{"compound": "KAg2SbSe4(100)", "space_group": "I-42m", "system": "7.0-Å-thick slab", "method": "PBEsol", "remark": "doubtful: the cells may differ in a second way, such as a distortion that only some of them made, so their differences needn't come from the stated change", "E_surf [J/m2]": 0.1}
{"compound": "Ir2CoNi", "space_group": "I-4m2", "system": "(100) surface, 5.4 Å film", "method": "MACE-MPA-0 (machine-learned potential)", "E_surf [J/m2]": 2.5}
{"compound": "Ti3Mo3Ge2Si(10-10)", "space_group": "P-62m", "system": "6.0-Å-thick slab", "method": "optPBE-vdW", "remark": "doubtful: it includes the strain energy of another functional's geometry", "E_surf [J/m2]": 2.1}
{"compound": "NbIr(001)", "space_group": "P21/m", "system": "14.6-Å-thick slab", "method": "r2SCAN", "remark": "doubtful: it includes the strain energy of another functional's geometry", "E_surf [J/m2]": 2.3}
{"compound": "Sr2Rh3Sb4(001)", "space_group": "Fmmm", "system": "6.6-Å-thick slab", "method": "HSE06", "remark": "doubtful: it includes the strain energy of another functional's geometry", "E_surf [J/m2]": 0.3}
{"compound": "Pd4Ag3Ga(100)", "space_group": "I4/mmm", "system": "6.2-Å-thick slab", "method": "PBEsol", "E_surf [J/m2]": 1.4}
{"compound": "Ag2CuAl2", "space_group": "Imm2", "system": "(010) surface, 7.5 Å film", "method": "PBEsol", "E_surf [J/m2]": 1.3}
{"compound": "FeGaGe(010)", "space_group": "Fddd", "system": "8.5-Å-thick slab", "method": "HSE12s", "remark": "doubtful: it includes the strain energy of another functional's geometry", "E_surf [J/m2]": 0.6}
{"compound": "Sc7Rh2Se2", "space_group": "Imm2", "system": "(010) surface, 14.0 Å film", "method": "HSE06", "remark": "doubtful: it includes the strain energy of another functional's geometry", "E_surf [J/m2]": 1.8}
{"compound": "ordered MgS0.5Te0.5(11-20)", "space_group": "R3m", "system": "10.6-Å-thick slab", "method": "r²SCAN+D4+SOC", "remark": "doubtful: it includes the strain energy of another functional's geometry", "E_surf [J/m2]": 0.4}
{"compound": "CrSnO4(100)", "space_group": "I-4m2", "system": "3.8-Å-thick slab", "method": "r²SCAN+rVV10", "remark": "doubtful: it includes the strain energy of another functional's geometry", "E_surf [J/m2]": 1.0}
{"compound": "TaMnCo2(110)", "space_group": "Fm-3m", "system": "8.3-Å-thick slab", "method": "r2SCAN", "E_surf [J/m2]": 2.8}
{"compound": "CsCl-type ScAu(110)", "system": "9.5-Å-thick slab", "method": "PET-MAD-S 1.6 (machine-learned potential)", "E_surf [J/m2]": 1.3}
{"compound": "SnTe3", "space_group": "P4/nmm", "system": "(100) surface, 11.0 Å film", "method": "HSE06", "remark": "doubtful: it includes the strain energy of another functional's geometry", "E_surf [J/m2]": 0.2}
{"compound": "Li5NBr2(010)", "space_group": "Immm", "system": "9.0-Å-thick slab", "method": "PBEsol", "E_surf [J/m2]": 0.4}
{"compound": "Fe5Co4(100)", "space_group": "I4/mmm", "system": "8.4-Å-thick slab", "method": "EAM (force field)", "E_surf [J/m2]": 2.0}
{"compound": "CaMgGe(100)", "space_group": "P4/nmm", "system": "13.1-Å-thick slab", "method": "HSE12s", "remark": "doubtful: it includes the strain energy of another functional's geometry", "E_surf [J/m2]": 0.9}
{"compound": "TaNb2Ge6", "space_group": "C222", "system": "(001) surface, 13.5 Å film", "method": "r2SCAN", "E_surf [J/m2]": 1.8}
{"compound": "TaTi2SiC4", "space_group": "P3m1", "system": "(11-20) surface, 8.2 Å film", "method": "r2SCAN", "E_surf [J/m2]": 2.0}
{"compound": "Rb2LiCrI6(10-10)", "space_group": "P-3m1", "system": "13.6-Å-thick slab", "method": "LDA", "E_surf [J/m2]": 0.2}
{"compound": "BaCa2Sn(001)", "space_group": "Cmcm", "system": "18.0-Å-thick slab", "method": "HSE06", "remark": "doubtful: it includes the strain energy of another functional's geometry", "E_surf [J/m2]": 0.6}
{"compound": "Hf4CN(110)", "space_group": "I41md", "system": "8.0-Å-thick slab", "method": "PBEsol", "E_surf [J/m2]": 2.7}
{"compound": "Hf2Se3(010)", "space_group": "P21/m", "system": "11.0-Å-thick slab", "method": "HSE06", "remark": "doubtful: it includes the strain energy of another functional's geometry", "E_surf [J/m2]": 0.8}
{"compound": "Be2Hf", "space_group": "P6/mmm", "system": "(11-20) surface, 7.5 Å film", "method": "LDA", "remark": "doubtful: it includes the strain energy of another functional's geometry", "E_surf [J/m2]": 2.8}
{"compound": "ZnAlNO(100)", "space_group": "Pca21", "system": "5.5-Å-thick slab", "method": "r²SCAN+D3(BJ)-ATM", "E_surf [J/m2]": 1.6}
{"compound": "Fe2Ir3", "space_group": "R-3m", "system": "(10-11) surface, 6.9 Å film", "method": "PBEsol", "E_surf [J/m2]": 3.0}
{"compound": "Sc3AsTe3(010)", "space_group": "P21/m", "system": "9.9-Å-thick slab", "method": "r2SCAN", "E_surf [J/m2]": 0.7}
{"compound": "Ag4SnSb(110)", "space_group": "P4/mmm", "system": "5.2-Å-thick slab", "method": "PET-OMAD-S (machine-learned potential)", "E_surf [J/m2]": 0.5}
{"compound": "Ca4In2O(001)", "space_group": "I41/amd", "system": "6.8-Å-thick slab", "method": "LDA", "remark": "doubtful: it includes the strain energy of another functional's geometry", "E_surf [J/m2]": 0.8}
{"compound": "Y5IrZn4(110)", "space_group": "P4/mmm", "system": "9.9-Å-thick slab", "method": "HSE06", "remark": "doubtful: it includes the strain energy of another functional's geometry", "E_surf [J/m2]": 1.2}
{"compound": "Hf4MoPd(110)", "space_group": "P4/mmm", "system": "9.4-Å-thick slab", "method": "r2SCAN", "E_surf [J/m2]": 1.9}
{"compound": "AlB2-type MoB2(11-20)", "system": "7.5-Å-thick slab", "method": "r2SCAN", "E_surf [J/m2]": 2.3}